Q: What does DFT-PBEsol give for a (1 0 0) slab of tetragonal La2Pd2Te in P4/mbm (11.7 Å thin film)?
A: The specific surface energy is 1.11 J/m².